Calculated properties

We ran a mean-field microkinetic model on rev-vdW-DF2 (worse than guessing on published processes) on thermal ALD of HfSi on Si-terminated HfSi(210) (axes b < c < a) from HfBr4, then SiH4, then H2 (doses: 10 Pa for 2 s then 100 Pa for 10 s then 100 Pa for 10 s, with 5 s purges) (remark: this model missed its lab check; no growth of HfSi; that may be false, as this functional puts deposition too far uphill) and found that its net GPC (Hf, 100 °C) is 0.00 atoms/nm², its net GPC (Si, 100 °C) is 0.00 atoms/nm², its net GPC (Hf, 200 °C) is 0.00 atoms/nm², its net GPC (Si, 200 °C) is 0.00 atoms/nm², its net GPC (Hf, 300 °C) is 0.00 atoms/nm² and its net GPC (Si, 300 °C) is 0.00 atoms/nm². We ran a mean-field microkinetic model on rev-vdW-DF2 (worse than guessing on published processes) on thermal ALD of HfN on Hf/N-terminated HfN(100) from Hf(N(CH3)2)4, then NH3, then H2 (doses: 10 Pa for 2 s then 100 Pa for 10 s then 100 Pa for 10 s, with 5 s purges) (remark: this model missed its lab check; the model lacks some of a nitride's states, so a lack of growth may be false; growth from the precursor alone may be false; the model has no sink for the precursor's carbon, so any that stays limits growth; no growth of HfN, with solid C favoured; that may be false, as this functional puts deposition too far uphill) and found that its net GPC (Hf, 200 °C) is 0.081 atoms/nm² and its net GPC (N, 200 °C) is 0.11 atoms/nm².